DFT results

Compound, Space group, Case, Theory, Remark, Isotropic ¹³C hyperfine coupling a [MHz], Axial ¹³C hyperfine coupling b (A∥ = a + 2b) [MHz]
3C-SiC, F-43m, "interstitial C, 3C polytype, charge +1, spin 1/2, about D2 symmetry, nucleus: C with 4 Si at 1.86 to 1.89 Å, 5.76 Å from the atom with the most spin, mean of 4 alike", r2SCAN on HSE06 geometries, in a test radical the isotropic part was over 25% off the all-electron value, 4.32, 0.43